Relaxed structures from a DFT study of these cases:
- C on O's site with added H near the interface of amorphous Al2O3 on amorphous In3GaZn2O8
- C on O's site near the interface of amorphous Al2O3 on amorphous In3GaZn2O8

They can include metastable forms and reference structures, such as a clean host or a free molecule. Learned potentials proposed many of the starting structures, and made any amorphous part.

A periodic cell (Al52CGa10In30O157Zn20, charge +3, net moment 1 μB), relaxed in r2SCAN:
270
Lattice="11 0 0 0 11 0 0 0 26.1985" pbc="T T T"
O 0.305 10.037 0.214
O 7.556 9.476 0.293
In 8.29 3.479 0.391
In 2.576 3.796 0.619
Zn 3.572 0.353 0.716
O 5.602 7.162 0.726
Zn 6.88 0.225 0.787
Ga 5.774 5.268 1.046
O 9.223 5.14 1.094
In 3.502 7.464 1.099
In 9.413 9.112 1.094
O 5.99 3.199 1.168
O 1.33 7.713 1.197
O 3.884 5.238 1.415
In 0.079 6.03 1.354
Zn 0.094 2.465 1.559
O 3.283 9.698 1.726
O 9.244 2.235 1.76
O 3.311 2.06 1.88
Zn 1.352 9.701 1.924
O 1.063 4.025 2.255
O 9.473 7.487 2.418
O 5.864 0.101 2.472
O 0.871 0.825 2.543
O 8.902 10.51 2.657
In 5.345 2.122 2.781
O 6.54 5.608 2.82
Zn 8.476 5.736 2.756
O 4.018 7.304 3.175
Ga 2.345 1.577 3.41
Zn 4.196 5.23 3.375
Ga 10.385 0.154 3.515
In 4.382 9.534 3.498
Zn 8.991 2.72 3.58
O 0.257 9.459 3.604
O 0.596 6.537 3.711
O 7.233 2.005 3.867
O 9.545 4.503 4.114
Ga 10.222 7.77 4.112
O 3.546 0.425 4.247
O 4.736 3.545 4.214
In 7.351 10.744 4.157
In 0.71 4.471 4.317
Zn 2.376 7.179 4.251
O 6.191 8.996 4.309
In 6.421 6.944 4.535
O 10.136 1.484 4.749
O 2.673 5.342 4.793
O 1.805 2.617 4.851
O 8.558 7.149 5
O 3.051 8.776 5.201
Zn 1.293 9.515 5.236
In 6.478 2.859 5.583
O 6.869 4.955 5.709
O 8.799 10.237 5.756
O 6.352 0.591 5.906
O 10.89 8.151 5.913
Zn 4.345 0.603 5.957
In 3.344 3.879 5.977
In 8.947 5.03 6.067
O 5.246 6.968 6.291
Zn 1.312 1.601 6.503
O 4.68 2.44 6.64
O 0.132 4.749 6.593
In 9.445 0.992 6.7
O 1.068 10.687 6.701
O 8.326 2.913 6.786
In 8.853 8.427 6.844
Zn 0.397 6.614 6.999
In 3.999 8.353 7.078
Zn 5.855 5.459 7.29
O 2.195 3.034 7.546
O 9.28 6.449 7.6
O 4.341 10.452 7.553
O 1.872 7.751 7.765
O 7.085 8.867 7.947
In 6.515 10.875 7.854
O 10.96 1.717 8.004
Ga 0.818 9.363 7.959
O 4.165 4.8 8.071
O 8.378 0.669 8.546
In 0.407 3.714 8.541
In 4.008 2.655 8.621
O 10.14 8.979 8.617
In 7.717 2.767 8.821
O 6.783 4.747 8.933
O 5.821 1.583 9.058
Zn 8.465 5.758 9.192
O 4.411 8.355 9.234
O 9.468 4.056 9.514
Zn 0.964 0.801 9.569
O 1.636 9.847 9.556
In 3.677 10.356 9.636
Zn 2.229 7.594 9.683
O 2.877 1.306 9.752
In 6.622 8.315 9.873
In 4.802 5.314 9.996
Ga 10.136 8.149 10.32
O 1.417 3.972 10.388
O 8.49 7.253 10.425
In 8.832 0.149 10.629
O 0.529 6.993 10.575
O 4.407 3.362 10.705
O 6.934 10.228 10.745
O 10.576 1.282 10.806
O 7.766 2.142 10.945
O 3.187 6.453 10.912
Zn 5.82 1.948 11.019
O 5.967 6.654 11.004
Ga 2.659 2.938 11.366
In 9.067 3.623 11.523
O 9.921 9.498 11.527
O 4.133 9.807 11.663
In 1.451 5.599 11.868
In 4.444 7.736 12.113
O 2.033 1.395 12.203
Zn 7.774 6.831 12.299
Ga 0.106 1.365 12.583
Zn 6.213 10.288 12.568
O 5.263 1.242 12.748
O 10.584 3.203 12.788
O 2.652 4.149 12.819
O 8.163 4.947 12.815
O 6.297 8.317 12.904
In 3.421 0.143 13.108
O 9.651 0.334 13.293
Ga 9.855 9.396 13.461
O 8.842 7.833 13.627
O 3.562 6.877 13.713
O 0.339 5.714 13.781
Zn 4.054 4.905 13.86
O 5.764 4.035 14.12
Ga 5.904 2.202 14.206
O 0.582 8.736 14.211
Al 10.78 4.117 14.259
O 7.725 2.428 14.425
Al 7.698 4.276 14.415
C 0.908 1.488 14.455
O 6.533 10.524 14.545
In 7.197 8.508 14.784
O 0.953 2.713 14.889
Al 0.407 7.057 14.948
O 1.433 0.636 15.281
In 9.042 0.955 15.28
O 9.267 9.826 15.338
O 9.421 4.191 15.359
Al 3.571 7.313 15.437
Al 1.374 9.759 15.43
O 7.305 5.652 15.532
O 3.017 9.123 15.654
O 5.173 1.568 15.847
O 3.984 5.544 15.907
O 1.861 6.681 15.872
O 5.471 7.527 15.854
Al 6.16 0.102 16.163
O 10.134 7.204 16.182
Al 5.686 5.692 16.395
O 2.873 3.282 16.483
Al 8.603 6.384 16.532
O 10.393 1.977 16.738
Al 2.355 5.091 16.662
O 7.735 0.418 16.844
Al 1.171 2.621 16.769
O 7.919 8.094 16.832
Al 9.673 8.893 16.811
O 0.37 9.61 16.848
Al 4.473 2.764 17.026
O 0.619 4.321 17.002
O 5.414 9.849 17.105
Al 9.685 3.618 17.231
O 5.684 4.038 17.242
Al 3.726 9.479 17.264
Al 6.046 8.128 17.572
O 8.022 2.877 17.847
O 8.812 5.167 17.78
O 3.956 7.858 17.888
O 6.423 6.291 18.006
O 2.593 10.538 18.009
Al 7.151 4.383 18.221
Al 7.852 1.233 18.386
O 2.474 5.421 18.392
O 4.159 1.925 18.53
O 1.429 2.296 18.528
Al 0.94 9.704 18.526
O 10.025 9.118 18.916
Al 2.606 1.026 19.015
Al 2.786 7.077 18.968
O 6.398 0.593 19.143
O 10.307 3.49 19.093
Al 1.028 4.473 19.052
O 1.338 8.092 19.076
O 6.644 8.536 19.194
O 9.278 0.834 19.366
O 10.977 5.827 19.387
Al 10.835 1.796 19.464
O 0.795 0.135 19.568
Al 7.117 6.855 19.712
Al 9.351 5.091 19.839
Al 10.628 7.493 19.819
O 7.43 4.753 19.931
O 8.854 6.897 19.928
Al 5.075 1.536 20.066
Al 6.256 10.033 20.188
Al 9.371 10.253 20.197
O 4.584 9.342 20.439
O 3.352 0.888 20.603
O 3.393 6.806 20.571
O 1.825 4.244 20.77
O 5.878 6.429 20.903
O 5.867 2.889 20.969
O 7.864 9.982 21.002
O 0.455 1.88 21.167
O 5.66 0.417 21.435
Al 6.083 4.69 21.36
Al 4.804 7.806 21.425
Al 0.881 0.149 21.481
O 9.743 4.691 21.539
O 0.073 7.509 21.536
Al 2.875 5.483 21.585
O 2.014 9.793 21.562
Al 3.74 10.391 21.589
O 10.324 10.347 21.669
Al 1.332 3.083 22.038
O 4.294 4.607 22.212
Al 6.485 1.761 22.316
Al 10.986 5.789 22.433
Al 1.643 8.133 22.385
O 6.105 8.582 22.413
O 8.155 2.288 22.695
O 1.749 6.255 22.699
O 3.51 8.218 22.674
Al 7.496 9.511 22.683
O 7.131 4.864 22.855
O 2.71 2.446 23.018
Al 8.791 4.122 22.966
O 0.518 4.017 23.236
O 3.963 10.911 23.33
O 0.97 0.419 23.37
Al 10.384 9.947 23.398
Al 4.097 3.433 23.529
O 8.944 8.868 23.491
O 7.051 0.056 23.629
O 5.562 2.433 23.697
O 9.739 5.894 23.711
Al 2.606 0.866 23.855
O 0.686 8.779 23.861
Al 8.447 1.396 24.239
O 4.924 6.381 24.237
Al 6.508 5.766 24.269
Al 4.115 7.891 24.269
Al 9.194 7.358 24.444
Al 5.399 10.76 24.374
O 9.801 0.28 24.538
O 9.297 3.397 24.61
Al 0.04 3.812 24.902
O 7.515 7.098 24.916
O 5.278 9.105 24.989
Al 0.471 0.574 25.335
O 3.982 3.391 25.31
O 2.755 8.003 25.378
O 2.283 0.572 25.522
Al 5.676 2.612 25.594
O 6.588 4.58 25.593
Al 0.979 8.373 25.625
O 7.447 1.765 25.678
O 5.168 0.779 25.834
O 0.413 2.301 25.814
O 10.242 7.699 25.83
O 0.979 4.923 25.916
Al 6.519 8.208 25.885

A periodic cell (Al52CGa10In30O157Zn20, charge +6), relaxed in r2SCAN:
270
Lattice="11 0 0 0 11 0 0 0 26.1985" pbc="T T T"
O 7.57 9.452 0.272
O 0.262 9.984 0.368
In 8.228 3.429 0.482
In 2.623 3.865 0.636
O 5.608 7.196 0.644
Zn 3.471 0.411 0.731
Zn 6.849 0.168 0.838
O 9.144 5.151 1.047
Ga 5.815 5.318 1.038
In 0.011 6.034 1.099
In 3.546 7.522 1.149
In 9.388 9.071 1.129
O 6.003 3.155 1.185
O 1.371 7.666 1.21
O 3.932 5.295 1.426
Zn 0.098 2.662 1.716
O 3.235 9.757 1.784
O 3.253 2.135 1.892
O 9.265 2.284 1.873
Zn 1.33 9.571 2.068
O 1.011 4.313 2.267
O 9.689 7.418 2.417
O 5.866 0.137 2.523
O 0.859 0.922 2.587
O 8.879 10.473 2.689
O 6.566 5.705 2.803
Zn 8.506 5.764 2.766
In 5.317 2.15 2.851
O 4.069 7.408 3.237
Zn 4.255 5.295 3.38
Ga 10.333 0.258 3.484
Ga 2.324 1.664 3.478
In 4.393 9.678 3.546
Zn 8.945 2.85 3.678
O 0.218 9.539 3.739
O 7.208 2.062 3.95
Ga 10.165 7.944 4.149
O 4.769 3.622 4.246
O 9.559 4.652 4.157
O 3.643 0.632 4.287
In 7.336 10.835 4.278
In 0.721 4.682 4.356
O 6.175 9.089 4.391
Zn 2.59 7.325 4.537
O 0.62 6.858 4.561
In 6.383 7.041 4.575
O 10.095 1.59 4.719
O 2.74 5.423 4.753
O 1.773 2.781 4.874
O 8.591 7.38 5.018
O 3.079 9.047 5.309
Zn 1.284 9.714 5.371
In 6.483 2.963 5.668
O 6.843 5.128 5.713
O 8.774 10.344 5.79
In 3.365 3.975 5.988
Zn 4.368 0.696 6.076
O 6.342 0.673 6.077
In 8.944 5.201 6.12
O 5.126 7.089 6.335
O 10.83 8.593 6.48
Zn 1.306 1.826 6.586
In 9.531 1.104 6.675
O 4.669 2.57 6.712
O 0.15 4.973 6.681
Zn 0.587 6.846 6.704
O 0.811 10.997 6.694
O 8.368 3.113 6.776
In 8.677 8.584 6.953
In 4.102 8.589 7.242
Zn 5.848 5.609 7.331
O 2.221 3.204 7.629
O 9.065 6.624 7.631
O 1.99 7.982 7.786
O 4.263 10.653 7.787
O 6.87 8.939 8.039
Ga 0.571 9.551 7.964
In 6.502 0.036 8.109
O 10.913 2.014 8.127
O 4.173 4.939 8.18
O 8.456 0.881 8.463
In 0.445 3.992 8.578
In 4.025 2.788 8.716
In 7.836 2.948 8.839
O 6.808 4.889 8.976
O 9.913 9.381 8.985
O 5.897 1.876 9.107
Zn 8.484 5.884 9.262
Zn 2.127 7.383 9.53
O 1.4 10.245 9.45
Zn 0.938 1.155 9.566
O 9.556 4.24 9.614
O 4.383 8.579 9.593
In 3.404 10.49 9.84
O 2.858 1.564 10.042
In 4.912 5.405 10.062
In 6.598 8.483 10.103
In 9.093 0.134 10.361
O 7.076 10.529 10.375
O 8.447 7.355 10.533
Ga 10.09 8.248 10.474
O 1.321 3.932 10.59
O 0.466 7.052 10.567
O 4.481 3.521 10.844
O 7.941 2.232 10.941
O 3.092 6.441 10.876
O 10.662 1.411 11.125
Zn 6.008 2.298 11.053
O 5.933 6.681 11.26
Ga 2.788 3.042 11.543
In 9.485 3.44 11.559
In 4.125 7.981 11.847
O 9.829 9.53 11.787
In 1.365 5.633 11.88
O 3.183 9.865 11.912
Zn 7.723 6.461 12.151
O 5.896 9.055 12.209
Zn 6.619 10.842 12.257
O 5.414 1.392 12.74
Ga 0.538 1.539 12.762
O 2.364 1.638 12.769
O 8.481 4.835 12.798
O 2.731 4.406 12.907
O 10.842 3.241 13.161
In 3.801 0.166 13.354
Ga 8.926 9.299 13.379
O 8.067 10.915 13.473
O 8.007 7.734 13.634
Zn 4.31 5.114 13.68
O 0.304 5.986 13.751
O 4.25 7.116 13.841
O 5.918 4.104 13.888
O 10.859 0.621 14.165
Ga 5.995 2.318 14.245
In 6.084 8.288 14.175
Al 7.758 4.355 14.35
O 7.798 2.567 14.528
Al 10.86 4.405 14.459
O 1.278 8.709 14.575
O 5.407 10.272 14.602
O 2.19 10.648 14.915
C 2.353 9.371 15.024
In 8.95 0.969 15.077
Al 0.688 7.021 15.107
O 9.674 9.518 15.109
Al 0.286 10.251 15.121
O 9.414 4.475 15.466
O 3.348 8.89 15.527
O 7.293 5.56 15.578
O 5.296 1.565 15.835
Al 3.808 7.165 15.819
O 0.925 4.151 15.859
O 4.181 5.353 15.881
O 2.126 6.53 15.863
O 5.617 7.425 16.058
O 10.367 7.107 16.231
Al 5.943 10.9 16.162
O 2.964 3.002 16.346
Al 2.525 4.83 16.398
Al 8.785 6.192 16.4
O 10.461 2.058 16.457
Al 5.807 5.582 16.537
O 7.67 0.214 16.616
Al 1.213 2.543 16.59
O 0.298 9.816 16.837
O 8.178 7.928 16.863
Al 9.759 8.741 16.858
Al 4.545 2.643 17.046
Al 9.548 3.481 17.173
O 5.509 9.652 17.33
O 5.703 3.936 17.377
Al 6.543 8.082 17.512
O 8.018 2.716 17.78
O 8.844 5.057 17.831
O 3.744 7.584 17.768
O 6.524 6.19 18.096
O 2.757 10.303 18.069
Al 7.836 1.023 18.227
O 2.291 5.092 18.183
O 1.464 2.129 18.302
Al 7.197 4.26 18.293
Al 4.106 9.23 18.319
Al 1.06 9.594 18.418
O 4.204 1.775 18.512
Al 2.606 6.761 18.836
Al 2.64 0.892 18.927
O 10.463 3.391 18.859
O 10.04 8.981 18.869
O 1.293 7.937 18.953
O 6.452 0.469 19.14
O 9.354 0.702 19.111
Al 1.048 4.329 19.242
O 6.751 8.42 19.243
Al 10.9 1.653 19.287
O 0.858 0.032 19.434
O 0.022 5.721 19.413
Al 9.362 5.042 19.84
Al 7.152 6.728 19.769
Al 10.636 7.417 19.815
O 7.491 4.599 19.992
O 8.884 6.797 19.995
Al 5.11 1.413 20.052
O 4.486 9.241 20.108
Al 9.446 10.192 20.096
Al 6.347 9.866 20.308
O 3.359 6.607 20.427
O 3.297 0.799 20.567
O 1.876 4.126 20.823
O 5.873 6.275 20.91
O 0.496 1.821 20.974
O 5.903 2.718 21.009
O 7.978 10.112 20.993
Al 0.985 0.057 21.305
Al 4.786 7.658 21.267
O 5.554 0.235 21.391
Al 6.103 4.527 21.403
O 2.072 9.644 21.431
O 9.816 4.567 21.5
O 0.127 7.406 21.519
O 10.43 10.244 21.532
Al 3.775 10.313 21.548
Al 2.927 5.378 21.621
O 6.164 8.702 21.913
Al 1.314 2.915 22.048
O 4.33 4.477 22.229
Al 1.66 8.072 22.347
Al 6.526 1.566 22.365
Al 0.038 5.699 22.426
O 3.604 8.146 22.553
Al 7.553 9.52 22.629
O 8.186 2.219 22.704
O 1.806 6.186 22.709
Al 8.83 4.045 22.937
O 7.172 4.774 22.862
O 2.699 2.35 23.045
O 0.977 0.366 23.105
O 0.507 3.891 23.227
Al 10.519 10.042 23.317
O 3.905 10.817 23.321
O 9.017 8.922 23.447
O 6.982 0.017 23.535
Al 4.106 3.297 23.542
O 5.555 2.279 23.72
O 9.766 5.855 23.663
Al 2.509 0.741 23.816
O 0.75 8.788 23.844
O 5 6.381 24.114
Al 4.136 7.851 24.215
Al 8.596 1.52 24.308
Al 6.56 5.72 24.253
Al 9.26 7.371 24.356
Al 5.362 10.775 24.357
O 9.915 0.32 24.568
O 9.316 3.313 24.621
O 7.565 7.105 24.809
O 5.375 9.061 24.794
Al 0.069 3.711 24.908
O 4.003 3.348 25.323
O 2.814 8.024 25.369
O 2.165 0.454 25.485
Al 5.666 2.534 25.629
O 6.603 4.587 25.618
Al 1.033 8.389 25.62
Al 0.391 0.558 25.655
O 7.46 1.706 25.692
O 1.027 4.877 25.823
O 10.294 7.665 25.789
Al 6.56 8.198 25.792
O 5.126 0.713 25.871
O 0.395 2.298 25.977

A periodic cell (Al52CGa10In30O157Zn20, charge +6), relaxed in r2SCAN:
270
Lattice="11 0 0 0 11 0 0 0 26.1985" pbc="T T T"
O 7.6 9.423 0.249
O 0.267 9.963 0.343
In 8.262 3.381 0.482
In 2.64 3.843 0.595
O 5.656 7.164 0.63
Zn 3.494 0.398 0.675
Zn 6.877 0.139 0.807
Ga 5.846 5.285 1.014
O 9.168 5.102 1.055
In 0.023 6.016 1.083
In 3.578 7.474 1.076
In 9.402 9.043 1.136
O 6.038 3.12 1.173
O 1.398 7.637 1.187
O 3.962 5.257 1.384
Zn 0.109 2.657 1.679
O 3.247 9.737 1.706
O 3.268 2.11 1.844
O 9.29 2.226 1.9
Zn 1.35 9.552 2.017
O 1.021 4.294 2.232
O 9.68 7.404 2.427
O 5.892 0.094 2.489
O 0.853 0.921 2.561
O 8.849 10.445 2.714
In 5.328 2.102 2.819
O 6.576 5.671 2.797
Zn 8.521 5.745 2.759
O 4.095 7.371 3.151
Zn 4.295 5.273 3.344
Ga 10.317 0.275 3.436
Ga 2.342 1.633 3.423
In 4.422 9.654 3.436
O 0.201 9.538 3.646
Zn 8.945 2.785 3.705
O 7.2 2.012 3.963
O 3.683 0.618 4.223
O 4.764 3.581 4.204
O 9.53 4.59 4.152
Ga 10.16 7.95 4.185
In 0.694 4.636 4.312
Zn 2.485 7.279 4.254
In 7.335 10.798 4.307
O 0.597 6.786 4.431
O 6.134 9.083 4.429
In 6.42 7.025 4.555
O 2.738 5.405 4.688
O 10.078 1.496 4.797
O 1.744 2.737 4.807
O 8.568 7.357 5.018
O 3.016 8.986 5.064
Zn 1.262 9.761 5.241
In 6.432 2.949 5.652
O 6.815 5.09 5.709
In 3.31 3.921 5.895
O 8.7 10.317 5.922
Zn 4.371 0.674 6.026
O 6.351 0.681 6.112
In 8.914 5.167 6.105
O 10.871 8.556 6.25
O 5.19 7.085 6.323
Zn 1.212 1.782 6.497
O 0.111 4.965 6.63
Zn 0.617 6.818 6.619
O 4.599 2.54 6.676
O 1.24 10.891 6.743
In 9.318 1.125 6.764
O 8.277 3.071 6.825
In 3.95 8.541 6.901
In 8.706 8.545 7.042
Zn 5.819 5.58 7.332
O 2.142 3.228 7.54
O 9.016 6.566 7.611
O 4.28 10.486 7.654
O 2.017 7.967 7.757
Ga 0.655 9.476 7.862
O 10.867 1.94 8.002
In 6.479 0.006 8.136
O 4.164 4.952 8.207
O 6.896 8.949 8.237
In 0.387 3.945 8.53
O 8.383 0.871 8.685
In 3.922 2.851 8.665
O 10.011 9.165 8.715
In 7.704 2.945 8.902
O 6.782 4.883 8.979
O 5.749 1.831 9.063
Zn 8.435 5.912 9.272
Zn 0.689 1.015 9.534
O 1.343 10.154 9.497
O 9.505 4.228 9.573
Zn 2.259 7.673 9.649
In 3.341 10.669 9.556
O 2.676 1.593 9.892
In 4.941 5.323 10.114
O 4.062 8.84 10.102
In 6.603 8.606 10.278
Ga 10.131 8.352 10.368
O 1.266 4.002 10.546
O 8.494 7.418 10.495
O 0.569 7.241 10.619
O 6.67 10.724 10.609
O 4.422 3.422 10.83
In 8.679 0.381 10.855
O 3.147 6.409 10.881
O 7.741 2.387 11.043
O 10.51 1.532 11.065
Zn 5.81 1.958 11.051
O 5.986 6.684 11.203
Ga 2.696 3.105 11.484
In 9.42 3.534 11.545
O 9.762 9.64 11.633
In 1.358 5.705 11.837
In 4.208 7.833 11.983
Zn 7.845 6.568 12.135
O 5.913 8.907 12.361
O 2.237 1.668 12.6
Ga 0.418 1.575 12.685
O 8.435 4.893 12.793
Zn 6.289 10.72 12.784
O 2.694 4.416 12.895
O 5.138 1.365 12.962
O 8.184 0.12 13.149
O 10.762 3.266 13.153
Ga 9.067 9.473 13.357
O 2.944 9.918 13.413
O 8.233 7.84 13.584
O 0.324 6.013 13.724
Zn 4.248 5.055 13.779
O 10.793 0.429 13.898
O 4.306 7.058 13.914
O 5.907 4.112 13.974
In 3.397 0.962 14.184
Ga 6.051 2.327 14.254
In 6.308 8.104 14.31
Al 7.777 4.387 14.357
O 1.261 8.846 14.411
C 2.569 9.222 14.4
Al 10.907 4.426 14.453
O 7.819 2.586 14.566
O 6.045 10.118 14.709
In 8.994 0.953 15.043
Al 0.695 7.144 15.03
O 9.68 9.72 15.169
Al 0.449 10.457 15.234
O 9.436 4.518 15.438
O 3.28 8.968 15.392
O 1.805 0.717 15.515
O 7.309 5.67 15.512
O 5.204 1.421 15.774
O 0.969 4.001 15.799
O 2.094 6.536 15.796
O 4.163 5.399 15.92
Al 3.766 7.234 15.869
O 10.365 7.175 16.147
O 5.595 7.424 16.135
O 3.091 3.019 16.219
Al 6.102 10.84 16.253
O 10.426 2 16.385
Al 1.322 2.262 16.379
Al 2.505 4.8 16.351
Al 8.832 6.217 16.367
Al 5.814 5.588 16.512
O 7.757 0.291 16.678
O 8.188 7.95 16.842
Al 9.775 8.79 16.838
O 0.361 9.732 16.845
Al 4.599 2.64 17.015
Al 9.613 3.461 17.132
O 5.804 3.901 17.257
O 5.55 9.633 17.396
Al 6.576 8.06 17.55
O 8.078 2.744 17.808
O 8.898 5.069 17.788
O 3.697 7.613 17.75
O 2.311 5.085 18.131
O 6.552 6.15 18.092
O 2.81 10.303 18.081
O 1.503 2.118 18.205
Al 7.902 1.068 18.275
Al 7.251 4.281 18.257
Al 4.127 9.223 18.339
Al 1.131 9.58 18.403
O 4.251 1.808 18.49
O 10.499 3.378 18.828
Al 2.597 6.742 18.82
Al 2.676 0.909 18.882
O 10.032 8.966 18.86
O 1.307 7.934 18.98
O 6.496 0.475 19.138
O 9.404 0.71 19.139
Al 10.961 1.642 19.235
Al 1.092 4.287 19.176
O 6.785 8.373 19.277
O 0.898 0.02 19.409
O 0.081 5.7 19.404
Al 9.421 5.011 19.807
Al 7.197 6.674 19.78
Al 10.659 7.406 19.799
Al 5.144 1.409 20.032
O 7.522 4.6 19.969
O 8.929 6.761 19.982
O 4.524 9.224 20.114
Al 9.476 10.178 20.082
Al 6.382 9.848 20.307
O 3.399 6.584 20.387
O 3.349 0.8 20.524
O 1.923 4.096 20.772
O 0.546 1.807 20.934
O 5.905 6.255 20.919
O 5.939 2.708 20.994
O 8.009 10.103 20.989
Al 4.819 7.643 21.249
Al 1.008 0.042 21.275
O 5.586 0.226 21.38
Al 6.132 4.507 21.39
O 2.113 9.64 21.419
O 9.847 4.54 21.477
O 0.145 7.394 21.509
O 10.464 10.217 21.513
Al 3.808 10.322 21.518
Al 2.958 5.354 21.578
O 6.189 8.692 21.922
Al 1.355 2.902 22.008
O 4.359 4.461 22.209
Al 6.557 1.551 22.343
Al 1.689 8.051 22.32
Al 0.064 5.681 22.391
O 3.625 8.097 22.533
Al 7.587 9.502 22.62
O 8.218 2.195 22.678
O 1.832 6.155 22.666
O 7.205 4.747 22.847
Al 8.863 4.017 22.911
O 2.733 2.326 23.013
O 0.996 0.35 23.08
O 0.54 3.861 23.197
Al 10.549 10.019 23.292
O 3.932 10.796 23.3
O 9.049 8.897 23.433
O 7.017 0.001 23.528
Al 4.135 3.276 23.515
O 9.803 5.827 23.645
O 5.592 2.268 23.699
Al 2.53 0.72 23.783
O 0.777 8.765 23.824
O 5.033 6.35 24.127
Al 6.594 5.686 24.239
Al 4.165 7.82 24.186
Al 8.616 1.489 24.28
Al 9.293 7.343 24.334
Al 5.391 10.747 24.332
O 9.936 0.295 24.541
O 9.338 3.289 24.601
O 7.6 7.072 24.79
O 5.396 9.034 24.782
Al 0.088 3.692 24.873
O 4.03 3.321 25.297
O 2.832 7.987 25.331
O 2.177 0.434 25.452
Al 0.405 0.537 25.622
Al 5.7 2.521 25.603
O 6.634 4.544 25.601
Al 1.049 8.359 25.593
O 7.496 1.677 25.681
O 5.158 0.694 25.842
O 1.04 4.857 25.799
O 10.317 7.632 25.777
Al 6.592 8.167 25.765
O 0.405 2.277 25.953
